DFT results

Calculations on an isolated neutral Ge–Y atom pair (zero of energy at infinitely separated atoms, lowest electronic state obtained) with scalar-relativistic r2SCAN (remark: not checked against measurements) yield an energy relative to the separated atoms at R = 2.2 Å of -1.487 eV.
Calculations on the gas-phase dissociative ionization e⁻ + AlEt2Cl → AlEtCl⁺ + C2H5 + 2 e⁻ with PBE0-D3(BJ)//ωB97X-D3(BJ) (remark: not checked against measurements) yield a thermodynamic threshold (T = 0 K) of 10.00 eV.
With r2SCAN, we obtain for a gold-for-hafnium substitution (AuHf) in ZrHfO4 (space group Pc) (ordered alloy, ground-state structure in each charge state) (remark: not checked against measurements) a lowest diagonal component of the elastic dipole tensor in its principal axes, for charge state -1 and a Fermi level at the valence band edge (positive if it swells the crystal) of -7.6 eV, an intermediate principal value of the force dipole tensor (elastic dipole, positive for dilation of the crystal) in the -1 charge state, EF at the valence band top of 1.3 eV and a most positive principal value of the elastic dipole tensor for charge state -1, Fermi level pinned at the VBM (positive for an expansive defect) of 10.1 eV.
With PBEsol on HSE06 geometries, we obtain for Al on Hf's site next to F on O's site in monoclinic HfO2 (space group P21/c) (charge +1, spin 1/2, on the O site with 3 Hf at a mean 2.08 Å, about C1 symmetry, nucleus: Hf with 6 O at 2.02 to 2.23 Å and 1 F at 2.21 Å, 2.19 Å from the atom with the most spin) (remark: a lower, rearranged state exists; the isotropic part lacks core polarization) an isotropic hyperfine coupling constant of ¹⁷⁷Hf of -10.5 MHz and a dipolar ¹⁷⁷Hf hyperfine coupling constant T (A∥ = a_iso + 2T) of 0.77 MHz.
Calculations on a threefold-coordinated Ga atom with one dangling bond and three N neighbours, near the interface between SiO2 and the polar faces of GaN (0.7 Å into the GaN from interface 1, the Ga face, (0001), of GaN against SiO2, total charge 0, reaction: Ga• + H2O → Ga-OH + H) with r2SCAN (remark: one path at one site in one model; the released atom ends up bonded, not free; the end is hardly a minimum; more than one step, with one saddle converged; the end differs between HSE06 and r2SCAN; only H's modes are counted, with one too many at the saddle; not checked against measurements) yield a ΔE_ZPE‡ (forward, H) of -0.177 eV, a forward-barrier shift from zero-point motion with deuterium of -0.125 eV, a change in reverse barrier height due to zero-point energy, H case of -0.004 eV, a ΔZPE of the reverse barrier with deuterium of -0.003 eV, a reaction-energy shift from zero-point motion for ¹H of -0.173 eV and a ΔE_ZPE (reaction, D) of -0.122 eV.
With harmonic transition-state theory on RPBE//rev-vdW-DF2, we obtain for the dissociation of adsorbed HCOOH into adsorbed HCOO and H on Mo(110) with 1.7 preadsorbed ethylbenzene molecules per nm² (1.75 nm² cell, PhEt: ethylbenzene) (remark: the search may have missed a lower arrangement of the layer; any barrier to entering the layer is left out) a log10(reaction probability per collision from the gas) at 300 °C, site blocking by the layer ignored of -5.4.
With ωB97M-V/SMD//B3LYP-D4, we obtain for the first transition state in the aqueous cleavage of the Ti-N bond of Ti(OH)3-NHTi(OH)3 (a cluster model of the oxidised surface of a nitride of Ti) by H2PO4⁻ (3 further explicit waters, etchant at 1 mol/L, a path on which the metal first binds the new group; at this point: Ti-O forms) a Wiberg bond order (WBO) of the titanium–nitrogen bond to the leaving group of 0.57, an IAO net charge q(Ti) of the central atom of 1.50 e, an IAO-derived partial atomic charge on the N being displaced of -0.95 e and a Wiberg bond order (WBO) of the forming titanium–oxygen bond of 0.05.
Calculations on the reaction O-H* + Ru(tmm)(CO)3 → O-Ru(CO)3(tmm·H)* (Ru(tmm)(CO)3 = tricarbonyl(trimethylenemethane)ruthenium) at a full inhibitor layer of butanethiol (bound by BuSH + OH* → C4H9S* + H2O; 3.1 per nm²), less one molecule per cell, on amorphous Ta2O5 with 4.7 OH per nm² (1.27 nm² cell) with r2SCAN+rVV10 (remark: not checked against measurements; one patch of a glass that a learned potential made; the slab has a lower form) yield a ΔEr for forming the adsorbed products from the non-interacting reactants of -0.95 eV.
Calculations on the reaction Ni(NMe3)* + 2 Cl* → Ni vacancy + NiCl2(NMe3)(g) at a top Ni atom (originally bonded to 5 Cl) on NiCl2(10-14) (1.44 nm² cell) with rev-vdW-DF2//r2SCAN+rVV10 (remark: not checked against measurements) yield an energy cost of releasing the etch product from the surface into the gas phase of 2.73 eV.
With transition-state theory on rev-vdW-DF2//r2SCAN+rVV10 (no better than guessing on published processes), we obtain for the initial uptake of MoCl5 after the inhibitor butylphosphonic acid (100 Pa; a full layer wherever it stays) on pair of bare Ru(0001) and, as its reference, amorphous SiO2 with 4.1 OH/nm² (precursor pressure at the surface 10 Pa) (remark: this method missed its lab check on sticking probabilities; first steps on ideal surfaces, not a film's selectivity; one patch of a glass that a learned potential made; the limits are for a further step that takes 1 s or no time; the slab has a lower form; this approach missed its lab check on selectivity; uptake on SiO2 is rough) a log10 uptake-rate ratio, Ru(0001) over SiO2, at 250 °C (lower bound) of -27.8 and an upper estimate of log10 of the uptake rate on Ru(0001) relative to SiO2 at 250 °C of 5.7.
Calculations on atomic Cl adsorbed on chlorinated rutile TiO2(110), with 2.6 terminal Cl and 2.6 bridging Cl per nm² (coverage 0.87 per nm²) with RPBE-D3//r2SCAN+rVV10 (remark: not checked against measurements; depends on the slab's thickness; a bond of the surface opens) yield an adsorbate binding energy Eb (more negative = stronger binding) of -0.99 eV and an E_ads (vs. ½ Cl2) of 0.30 eV.
With LAK on r2SCAN geometries, we obtain for an In atom (neighbours O at 2.14, 2.16, 2.19 and 2.20 Å; H at 1.95 Å; nearest metal Zn at 2.86 Å; 1.84 Å from the defect) with the most spin in its sphere at an O vacancy holding one H (charge 0; as H on metal; the missing O was bonded to 3 In and 1 Zn; nearest metals In at 1.8 Å, Zn at 2.1 Å, In at 2.2 Å, In at 2.4 Å and Ga at 3.3 Å) in In-Ga-Zn oxide (amorphous, 2:1:1 metal atomic ratio) (remark: a learned potential made the glass; it may ionize in a larger cell; this form is never the stable one in HSE06) a s contribution to the local spin moment in the PAW sphere of 0.057 electrons, an α minus β p-electron population in the atom's PAW sphere of 0.067 electrons and a net spin of d character in the atom's projector augmented-wave sphere of 0.014 electrons.
Calculations on the Σ13 (001) twist grain boundary in fcc Rh with r2SCAN (remark: not checked against measurements) yield a work of separation from the relaxed surface energies of the pristine crystal of 4.13 J/m2 and a bulk cleavage energy on the grain boundary planes of 5.32 J/m2.
With r2SCAN, we obtain for an O vacancy in an a-Ta2O5 stack contacted on both sides by TiN(001) electrodes (N = 8.6×10¹³ cm⁻², 2.1 Å from the electrode's outermost plane at interface 1, site with 2 Ta and 1 Ti bonds) (remark: one site in one model; not checked against measurements) a defect formation energy at the electrode Fermi level, referenced to O2 molecules of 6.01 eV, a scavenging energy to move this site's O into the electrode (negative if favourable), on an inner site of the electrode's N, which is pushed towards the interface or into it of 6.50 eV, an energy change on transferring O from this site to a pre-existing N vacancy in the gate metal (negative if favorable) of 1.29 eV and an energy to move O from this site to the nearer interface (negative if favorable) of 2.62 eV.
With HSE06 on r2SCAN geometries, we obtain for an O atom (of a hydroxyl; neighbours In at 2.20 Å (which has 6 O), In at 2.27 Å (6 O), In at 2.37 Å (5 O); H at 0.977 Å; 0.98 Å from the defect) at interstitial H (charge +1; as a hydroxyl; nearest metals In at 2.5 Å, In at 2.7 Å, In at 2.7 Å, In at 2.9 Å and In at 3.2 Å) in indium gallium oxide (amorphous, 3 In per 1 Ga) (remark: such values missed their lab check; a learned potential made the glass) a ¹⁷O quadrupole coupling C_Q (eQV_zz/h) of -5.71 MHz and an EFG asymmetry parameter η of 0.59.
Calculations on the reaction Hf-O + HF → Hf-F + H-O of one molecule with one Hf-O bond in a-Hf2Si2O5N2 (single typical site: bond length 2.23 Å, Hf under attack with 3 O and 2 N neighbors, departing O with 1 Si and 2 Hf neighbors at 117° and 129° to the bond) with r2SCAN on r2SCAN+rVV10 geometries (remark: the same calculation in r2SCAN+rVV10 missed its lab check on reaction energies; a learned potential made the glass; other bonds change too; the search is unsure in glasses with a metal; the molecule falls apart with no barrier) yield a reaction energy ΔE referenced to the isolated molecule and the bare glass, negative if favorable of 0.15 eV.
With HSE06, we obtain for fluorine incorporated in place of oxygen in an amorphous oxide of In, Ga and Zn in the atomic ratio 1:4:1 (at the position of a host O atom formerly bound to Ga (1.83 Å), Ga (1.87 Å) and Ga (1.97 Å)) (remark: a learned potential made the glass; not checked against measurements; one site in one model) an energy change on filling the oxygen vacancy from ½F2 (charge 0 before and +1 after, Fermi level at the conduction band edge, negative if favourable) of -4.30 eV and an energy change on filling the oxygen vacancy from ½F2 (charge +2 before and +1 after, Fermi level at the conduction band edge, negative if favourable) of -4.99 eV.
Calculations on tris(acetylacetonato)ruthenium adsorbed on amorphous MoO3 slab with a surface OH density of 4.1 per nm², modeling the native oxide on molybdenum (supercell area of 1.46 nm²) with transition-state theory on HSE06-D3(BJ)//r2SCAN+rVV10 (remark: not checked against measurements; an electron probably moves on adsorption; one patch of a glass that a learned potential made; the adsorbed molecule is an ion) yield an activation energy for molecular desorption from the Arrhenius equation at 250 °C of 1.84 eV, a lg(k_des/s⁻¹), molecular desorption, T = 150 °C of -2.1, a lg(k_des/s⁻¹), molecular desorption, T = 250 °C of 2.1, a lg(k_des/s⁻¹), molecular desorption, T = 350 °C of 5.0 and a lg(k_des/s⁻¹), molecular desorption, T = 450 °C of 7.0.
With r2SCAN+rVV10 + SOC, we obtain for the Se vacancy in free-standing monolayer 2H-WSe2 under 2% biaxial tensile strain (remark: such values missed their lab check) an E(0/-1) - E_VBM of 1.22 eV, an E_CBM - E(0/-1) of -0.05 eV and a charge-state transition energy E(0/-1) on the absolute vacuum scale of -3.95 eV.
Calculations on the band of the Si-Cl stretch of Cl bonded to Si (mixed with the motion of the slab's own bonds; the lower in wavenumber of 2 such; 7 modes per cell) on chlorine-terminated silicon (100)-(2×1) with one chlorine atom at each end of every dimer (simulation cell of 1.2 nm²) with PBEsol (remark: not checked against measurements; rough, from few k-points) yield an IR band intensity per simulation cell (sum over both field directions parallel to the surface) of 130 km/mol.
With rev-vdW-DF2 on r2SCAN+rVV10 geometries, we obtain for one H2 molecule in a-Al3O3N (most stable site in a single supercell, center 2.21 Å from the nearest unperturbed host atom, shortest guest–host distance d(H–O) = 2.04 Å) (remark: not checked against measurements; a learned potential made the glass; for the intact gas, which may also react with the glass) an incorporation energy relative to the isolated gas species (negative if bound) of 0.66 eV.
With r2SCAN+rVV10, we obtain for a shorted BaTiO3-based FeCAP (P4mm phase, (001) orientation) with Pt(001) electrodes (21 cation planes thick, ending in BaO, fcc Pt strained to fit the film, abrupt single-domain model, planes counted from the interface that the polarization points away from) (remark: not checked against measurements) a cation ⟨q_Bader⟩ in cation layer 19 of 1.57 e, a cation ⟨q_Bader⟩ in cation layer 20 of 2.27 e and a cation ⟨q_Bader⟩ in cation layer 21 of 1.54 e.
Calculations on CO/TiN(100), N/Ti-terminated surface (A = 1.07 nm²) with rev-vdW-DF2 (remark: not checked against measurements) yield an adsorption energy per adsorbate averaged over the adlayer, 0.9 per square nanometre, negative if bound of -0.85 eV, an adsorption energy per adsorbate averaged over the adlayer, 3.7 per square nanometre, negative if bound of -0.85 eV, an adsorption energy per adsorbate averaged over the adlayer, 5.6 per square nanometre, negative if bound of -0.85 eV, an adsorption energy per adsorbate averaged over the adlayer, 7.5 per square nanometre, negative if bound of -0.84 eV, an adsorption energy per adsorbate averaged over the adlayer, 9.3 per square nanometre, negative if bound of -0.82 eV and an adsorption energy per adsorbate averaged over the adlayer, 11.2 per square nanometre, negative if bound of -0.79 eV.
With HSE06 on r2SCAN+rVV10 geometries, we obtain for Al,F-codoped polar orthorhombic HfO2 (Pca2₁) with Al on 12.5% of cation sites and F on 6.25% of anion sites (zero pressure, single Hf28Al4O60F4 SQS realization, uniform (no nucleation or domain walls) switching through the tetragonal phase) (remark: not checked against measurements; a more distorted form of the stress-free polar phase is lower; the tetragonal structure is distorted) a switching barrier Eb of 42.8 meV per formula unit.
Calculations on Cr_Hf defect in a free-standing 1T-HfSe2 monolayer with dielectric-dependent range-separated hybrid r2SCAN yield an equilibrium charge state at midgap of -1 e, a maximum stable charge state of 0.00 e and a most negative stable charge state of -1 e.
Calculations on SiI3_ad on the Si-terminated (112) facet of tetragonal MoSi2 in the presence of 7.3 preadsorbed silicon atoms per nm² (A = 1.24 nm²) with optB88-vdW//rev-vdW-DF2 (remark: the same calculation in rev-vdW-DF2 missed its lab check on clean surfaces; the surface itself rearranges; the layer rearranges into a lower form than its reference; the search may have missed a lower arrangement of the layer) yield a formation energy taking HI(g), SiH4(g) and H2(g) as reference states of -3.51 eV and a change in adsorption energy relative to the clean surface (positive = weaker binding) of 0.22 eV.
Calculations on the step Si(CH3)3(NHSi(OH)3) + H2O → Si(CH3)3(NH2) + Si(OH)4 in aqueous medium (undissociated species, c = 1 mol/L, pure H2O as implicit solvent only) with ωB97M-V/C-PCM//B3LYP-D4 (remark: checked against only a few measurements) yield a ΔG at 25 °C of -41.3 kJ/mol.
With r2SCAN, we obtain for interfacial Cu in the Rh(111)/Si3N4(0001) coincidence interface (beta polymorph of Si3N4) (substituting for Rh 1.1 Å from the interface plane, one solute atom per 1.56 nm², matched at 25:3 surface cells, rotated by 30°, Si3N4 strained by 2% and 2%) (remark: not checked against measurements; an idealized interface, with no sites tried inside the Si3N4) an E_seg relative to a substitutional site in bulk Rh (negative if bound) of -0.48 eV.
Calculations on perovskite-type CaGeO3 (space group Pnma, zero stress, pseudocubic axes with a ≤ b ≤ c) with r2SCAN+rVV10 yield an a of 3.719 angstrom, a b of 3.723 angstrom, a unit cell parameter c of 3.723 angstrom and a V/f.u. of 51.55 Å3.
With HSE06, we obtain for a Zn vacancy near the interface of amorphous HfO2 on amorphous InGaZn4O7 (2.2 Å into the amorphous InGaZn4O7 from interface 1) (remark: one site in one model; the defect moves or rebonds away from this site; includes a wider rearrangement of the stack; this method missed its lab check) a trap energy ET − EV for the +2/-2 transition, with respect to the a-InGaZn4O7 valence band of 1.32 eV and a trap energy ET − EV for the +1/-2 transition, with respect to the a-InGaZn4O7 valence band of 1.31 eV.
With r2SCAN+rVV10, we obtain for a gain peak (mostly the Si-O stretch of OH bonded to Si; the higher in wavenumber of 2 such) in the infrared difference spectrum (after less before, reacting groups only, field normal to the surface, 20 cm-1 line width) of the step O-SiHCl2* + H2O → O-SiHCl(OH)* + HCl (earlier: SiHCl3 binds at O-H and loses Cl as HCl) on amorphous SiO2 with 4.1 OH per nm² (1.5 nm² cell) (remark: such values missed their lab check in r2SCAN+rVV10; one small patch, and a learned potential made the glass; the product may have lower forms) a harm. freq. of 1025 cm^-1.
With HSE06 (partly with r2SCAN force constants) + T-matrix and Boltzmann transport, we obtain for a manganese-for-magnesium substitution (MnMg) in MgO (neutral charge state, spin moment 5 μB, defect density 1×10²⁰ cm⁻³) (remark: the same calculation in r2SCAN missed its lab check; leaves out scattering by the defect's spin or reorientation) a lattice thermal conductivity at 300 K with a boundary scattering length of 20 nm of 18.1 W/m·K, a lattice thermal conductivity at 300 K with a boundary scattering length of 100 nm of 28.5 W/m·K and a lattice thermal conductivity at 300 K with a boundary scattering length of 1000 nm of 38.1 W/m·K.